Calculated properties

monoclinic NbLiSe3 (space group Cc) | hybrid DFT (HSE06) | computed bandgap: 1.17 eV
triclinic NbGd3O7 (space group P-1) | hybrid DFT (HSE06) | computed bandgap: 4.31 eV
TiRuIrGa (space group F-43m) | hybrid DFT (HSE06) | computed bandgap: 0.54 eV
monoclinic MnRbIBr2 (space group P2_1/m) | hybrid DFT (HSE06) | computed bandgap: 4.60 eV